{"compound": "bare silicon (001) surface with a 2×1 reconstruction", "system": "band of the Ge-H stretch of GeH bonded to three Si (one mode per cell) at the reacting site after the step SiH3CH3(g) → SiH2CH3* + H* (at neighbouring atoms of two dimers in one row (bare Ge and bare Ge)), 2.4 nm² cell", "method": "rev-vdW-DF2", "remark": "the product may have lower forms", "mean length of the stretching bonds [Å]": 1.559}
{"compound": "amorphous SiO2 with 4.1 OH per nm²", "system": "band of the antisymmetric Si-Cl stretch of Cl bonded to Si (one mode per cell) at the reacting site before the step O-SiHCl2* + H2O → O-SiHCl(OH)* + HCl (earlier: SiHCl3 binds at O-H and loses Cl as HCl), 1.5 nm² cell", "method": "rev-vdW-DF2", "remark": "one small patch, and a learned potential made the glass", "mean length of the stretching bonds [Å]": 2.053}
{"compound": "bare β-Si3N4(0001)", "system": "band of the N-C stretch of CH2 bonded to C and N (mixed with the N-C stretch of CH3 bonded to N; skeletal bend at Si bonded to four N; the highest in wavenumber of 3 such; one mode per cell) at the reacting site after the step Hf(NEtMe)4 → Hf(NEtMe)3* + NEtMe*, 1.5 nm² cell", "method": "PBEsol", "remark": "the product may have lower forms", "mean length of the stretching bonds [Å]": 1.447}